{"compound": "CoCrNb", "space_group": "Imma, #74", "method": "HSE06", "remark": "without LO-TO splitting", "highest-frequency Γ mode without LO–TO splitting [cm⁻¹]": 329}